compound; case; method; remark; solute contribution to the specific grain boundary resistance [fΩ m²]; resistance-area product [fΩ m²]; mean probability of electron backscattering at the interface [%]; area-normalized Landauer conductance [×10¹⁵ S/m²]
Ta-decorated Σ5 (310)[001] symmetric tilt grain boundary in bcc W; substituted for W, areal solute concentration 3.15 atoms/nm²; PBEsol + Landauer transport; "the same calculation in r2SCAN missed its lab check on pure metals' clean boundaries; may not be converged"; 0.090; 1.12; 51.6; 0.4607
Sn impurity in a Σ3 [1-10](112) symmetric tilt boundary of FCC Ir; substituted for Ir, areal solute concentration 5.52 atoms/nm²; PBEsol + spin-orbit coupling + Landauer transport; "the same calculation in r2SCAN missed its lab check on pure metals' clean boundaries; may not be converged"; 0.249; 0.850; 61.8; 0.7270
Mn-doped Σ11(332)[1-10] symmetric tilt grain boundary in bcc Mo; substituted for Mo, areal solute concentration 4.3 atoms/nm²; LDA + Landauer transport; "the same calculation in r2SCAN missed its lab check on pure metals' clean boundaries; what a magnetic solute adds depends strongly on the functional; the functionals differ on the solute's moment; may not be converged; its magnetic state is unsure"; -0.085; 0.784; 49.7; 0.6342
Ru-on-Al substitutional defect at a CsCl-type NiAl Σ5 (210)[001] symmetric tilt CSL boundary; 2.73 solutes per nm² of boundary; r2SCAN + Landauer transport; "this method missed its lab check on pure metals' clean boundaries; may not be converged"; 0.164; 0.981; 50.0; 0.5093
interstitial B at the Σ3 (112)[1-10] symmetric tilt grain boundary in L12 Al3Sc; 1.22 solute atoms per nm²; r2SCAN + Landauer transport; "this method missed its lab check on pure metals' clean boundaries; may not be converged"; 0.14; 1.92; 51.9; 0.2703
Ru substituting for Si at the Σ9 (221)[1-10] symmetric tilt grain boundary in fluorite CoSi2; 2.36 solute atoms per nm²; r2SCAN + Landauer transport; "this method missed its lab check on pure metals' clean boundaries; may not be converged"; 0.82; 2.80; 69.5; 0.2478
Ni at the Σ7 (321)[-111] symmetric tilt grain boundary in fcc Rh; substituting for Rh, 3.7 solute atoms per nm²; PBEsol + Landauer transport; "the same calculation in r2SCAN missed its lab check on pure metals' clean boundaries; what a magnetic solute adds depends strongly on the functional; the functionals differ on the solute's moment; may not be converged; its magnetic state is unsure"; -0.048; 0.458; 51.3; 1.118
Co substituting for Al at the Σ7 (321)[-111] symmetric tilt grain boundary in CsCl-type RuAl; 3.0 solute atoms per nm²; LDA + Landauer transport; "the same calculation in r2SCAN missed its lab check on pure metals' clean boundaries; what a magnetic solute adds depends strongly on the functional; may not be converged"; 0; 1.07; 59.4; 0.5558
Mn substituting for Si at the (111) twin boundary in MnP-type NiSi; 2.63 solute atoms per nm²; r2SCAN + Landauer transport; "this method missed its lab check on pure metals' clean boundaries; the solute hardly binds there; the solute's site lies off the boundary plane; the solute changed the boundary's structure; what a magnetic solute adds depends strongly on the functional; may not be converged"; 0.26; 1.81; 52.6; 0.2904
Co segregated to the (21-31) twin boundary in hexagonal close-packed Ru; substituted for Ru, areal solute concentration 1.07 atoms/nm²; LDA + Landauer transport; "the same calculation in r2SCAN missed its lab check on pure metals' clean boundaries; what a magnetic solute adds depends strongly on the functional; the functionals differ on the solute's moment; may not be converged; its magnetic state is unsure"; 0.002; 0.761; 53.6; 0.7039
Ni substituting for Ti at the (113) twin boundary in C54 TiSi2; 2.79 at./nm² of solute, a < b < c; PBEsol + Landauer transport; "the same calculation in r2SCAN missed its lab check on pure metals' clean boundaries; the solute changed the boundary's structure; may not be converged"; 0.060; 1.72; 50.8; 0.2952
fcc Al Σ5 (210)[001] symmetric tilt grain boundary with Ni segregant; at interstitial sites, 2.8 atoms nm⁻² of solute; LAK + Landauer transport; "the same calculation in r2SCAN missed its lab check on pure metals' clean boundaries; may not be converged"; 0.043; 0.492; 40.5; 0.8233
Si at the Σ11 (332)[1-10] symmetric tilt grain boundary in fcc Cu; substituting for Cu, 0.83 solute atoms per nm²; r2SCAN + Landauer transport; "this method missed its lab check on pure metals' clean boundaries; may not be converged"; 0.020; 0.202; 18.5; 0.9140